Calculated properties

Calculations on a (100) slab of Au2Ba (space group I4_1/amd, tetragonal) (t_film = 8.9 Å) with HSE06 yield a computed band gap E_g of 0.00 eV.
Calculations on MnRh3Ti4 (space group P4/mmm, tetragonal) with r2SCAN (remark: doubtful: the cells may differ in a second way, such as a distortion that only some of them made, so their differences needn't come from the stated change) yield an average DOS within approximately ±0.4 eV of the Fermi level of 0.819 states/eV per atom.
Calculations on the (100) surface of Ba2TiSe4 (space group I4/mmm) (12.3 Å film) with r2SCAN yield a mean nearest-neighbor separation of 2.740 angstrom, a film thickness (nucleus to nucleus) of 10.54 angstrom and a minimum distance between any two atoms of 2.365 angstrom.
With LDA, we obtain for Ba2Te2SeS3 (space group Amm2) an average DOS within approximately ±0.4 eV of the Fermi level of 0.249 states/eV per atom.
With r2SCAN, we obtain for GaSiZr4 (space group I422, tetragonal) a formation energy from the elements of -0.69 eV atom⁻¹.
With PBEsol, we obtain for CoIr2Zr (space group C2/m, monoclinic) a Debye temperature from elastic constants of 410.5 K.
With LDA, we obtain for a neutral H vacancy in Li2SrAsH (space group Cmcm) (40-atom cell) a M_tot per cell of 1 Bohr magnetons and a highest spin magnetic moment among all atomic sites of 0.115 Bohr magnetons.
With HSE06, we obtain for cubic indium digermanate an a of 9.718 angstrom.
With r2SCAN, we obtain for substitutional Ga on the Hg site in Cd3HgS3Se (space group R3m, rhombohedral) (sublattice concentration 1/4) an a of 4.213 angstrom, a cell parameter along the c axis of 41.08 angstrom, a mean distance between the dopant and its 4 nearest neighbours of 2.377 angstrom and a relative change in volume per atom of -0.587 %.
With SG4, we obtain for a (110) slab of AlCuRhSc (space group F-43m, cubic) (t_film = 10.9 Å) (remark: doubtful: it includes the strain energy of another functional's geometry) a surface energy of 1.60 J/m^2.
Calculations on a neutral O interstitial in Hf3TiS4Se4 (space group P-3m1) (36-atom cell) with rVV10 yield an average DOS within approximately ±0.4 eV of the Fermi level of 0.208 states/eV per atom.
Calculations on HISeZr (space group R3m, rhombohedral) with PET-MAD-S 1.6+D3(BJ) (machine-learned potential) yield a B_0 of 38 GPa.
Calculations on MoS3Se5W2Zr (space group Pm, monoclinic) with r2SCAN+D3(BJ) yield an atomic volume of 20.5 Å³/atom.
With mBEEF, we obtain for CaCl6RbV (space group P312, trigonal) a highest spin magnetic moment among all atomic sites of 1.986 Bohr magnetons.
Calculations on the (11-20) surface of InMnVF6 (space group P312) (11.0 Å film) with HSE06 yield an ionization potential (IP) of 6.38 eV.
With HISS+SOC, we obtain for a (11-20) slab of ordered AlAs0.6Sb0.4 (space group R3m, rhombohedral) (t_film = 4.1 Å) an ionization potential (IP) of 6.12 eV.